crystal  theory  remark  calculated band gap including tail states [eV]
a-Ta0.45Si0.35Y0.15Sc0.05OxNy (N/(N+O) = 0.4)  HSE  a learned potential made the glass  3.39